We ran LAK on r2SCAN geometries on an In atom (bonded to 6 O; 3.20 Å from the defect) at interstitial H (charge +1; as a hydroxyl; nearest metals Zn at 2.3 Å, Zn at 2.5 Å, In at 2.5 Å, In at 2.7 Å and In at 2.9 Å) in amorphous mixed oxide of indium, gallium and zinc in the atomic proportions 5:1:6 (remark: such values missed their lab check, which had only other elements; a learned potential made the glass) and found that its ¹¹⁵In NQCC (C_Q) is 242 MHz. We ran HSE06 ΔSCF on an O atom (bonded to 2 Si at 1.61 to 1.64 Å with an angle of 149°; 2.0 Å from the defect's centre; 0.3 Å into the amorphous SiO2 from the interface) at a regular Si-Si bond with added 2 H (charge 0; 1.3 Å into the Si from the interface) in a stack of nitrided SiO2 on (001) silicon (remark: atoms' shifts narrowly missed their lab check; one small model of the interface) and found that its E_B − ⟨E_B⟩ for O 1s (average taken inside the amorphous SiO2 without the defect) is -0.60 eV. When N(CH3)2 adsorbed on Ir(111) is calculated with rev-vdW-DF2 (remark: this method missed its lab check), the formation energy relative to CH4(g), NH3(g) and H2(g) is 1.17 eV. When an O atom (neighbours Ga at 1.85 Å (which has 4 O), Ga at 1.88 Å (4 O), In at 2.11 Å (5 O); 2.6 Å from the defect) at an O vacancy holding one H (charge -1; as H on metal; the missing O was bonded to 2 In and 1 Ga; nearest metals Ga at 2.0 Å, In at 2.6 Å, In at 2.9 Å, Ga at 2.9 Å and Zn at 3.3 Å) in amorphous InGaZnO4 of low density (5.53 g/cm³) is calculated with HSE06 on r2SCAN geometries (remark: such values missed their lab check; a learned potential made the glass; metals trap two of the electrons, and in HSE06 such forms are almost never as stable as charge +1), the ¹⁷O NMR quadrupolar coupling parameter C_Q is 5.45 MHz and the electric field gradient asymmetry parameter is 0.19. We ran rev-vdW-DF2 on the reaction [CH3][N]1[Si]2[N]([CH3])[C]12[CH3]* → cyclo[C(CH3)N(CH3)SiN(CH3)]* on Ru(10-11) (remark: this method missed its lab check; a bond is so stretched that an adsorbate may be little more than its pieces; the barrier may be far too high, as the path may not begin at the reactant's lowest pose; further bonds break past the saddle) and found that its activation energy from the adsorbed reactant is 0.58 eV. We ran rev-vdW-DF2 on CH3N(C)CH on the (111) surface of nickel (remark: this method missed its lab check) and found that its formation energy relative to CH4(g), NH3(g) and H2(g) is 3.97 eV. When N substituting for one Ti atom 1.0 Å beneath the Si-terminated (021) surface of C49-TiSi2 (axes a < c < b, N relaxes off the site) is calculated with rev-vdW-DF2 (remark: the real surface would probably be partly covered by its own adatoms; metastable, as a structure with a displaced host atom lies lower), the N height above the topmost atoms of the clean surface is 0.26 angstrom, the Δr(N) relative to the lattice site is 2.26 angstrom, the r(N–nearest Si) is 1.73 angstrom, the r(N–nearest Ti) is 2.04 angstrom, the QTAIM charge of N is -1.98 e and the maximum host-atom displacement Δr_max is 0.40 angstrom. We ran PBE0-D3(BJ)//ωB97X-D3(BJ) on the dipolar dissociation (DD) channel e⁻ + Mo(CO)(NO) → [NO]⁻ + [Mo(CO)]⁺ + e⁻ (gas phase) (remark: not checked against measurements; a ground state's spin is unsure) and found that its 0 K thermochemical threshold energy is 9.15 eV. When Cl⁻ production by DEA to gas-phase HfCl4(AsH3) with HfCl3(AsH3) as the neutral fragment is calculated with B2GP-PLYP-D3(BJ)//ωB97X-D3(BJ) (remark: not checked against measurements), the 0 K thermochemical threshold energy is 1.67 eV. We ran HSE06-D3(BJ)//r2SCAN+rVV10 on the reaction C4H12NSi* + H2O → C4H13NOSi + H* at a full inhibitor layer of bis(dimethylamino)dimethylsilane (bound by SiMe2(NMe2)2 + H* → SiC4H12N* + C2H7N; 0.7 per nm²) on methylated amorphous SiO2 (a model of SiOCH), with 2.8 Si-CH3 and 1.4 OH per nm² (1.45 nm² cell) (remark: r2SCAN+rVV10 missed its lab check on layers' densities and losses; one patch of a glass that a learned potential made; the slab may have a lower form) and found that its transition-state energy relative to the adsorbed state is 1.68 eV, its apparent barrier (transition state vs. separated reactants) is 1.38 eV, its ΔE_rxn (separated reactants → adsorbed products) is -0.19 eV, its ΔE_rxn (separated reactants → separated products) is 0.75 eV and its ΔE_des (gaseous product) is 0.94 eV. We ran PBE0-D3(BJ)//ωB97X-D3(BJ) on the gas-phase dissociative electron attachment e⁻ + Rh(thd) → Rh + thd⁻ (thd: 2,2,6,6-tetramethyl-3,5-heptanedionato) (remark: not checked against measurements; a ground state's spin is unsure; an atom's spin-orbit lowering may be too small) and found that its 0 K thermochemical threshold energy is 0.52 eV. When the reaction H2 → H* + H* on native copper oxide modeled as Cu2O(100) with 5.6 bridging OH nm⁻² (1.43 nm² of surface per supercell) is calculated with r2SCAN+rVV10, the q_B(reacting Cu, TS) from Bader charge analysis is 0.54 e and the q_B(reacting O, TS) from Bader charge analysis is -1.20 e.